Computed values

DFT-LDA predicts that CdSnO2 in P4mm, tetragonal has a harmonic average of the effective mass of holes over crystal directions of 0.640 m0.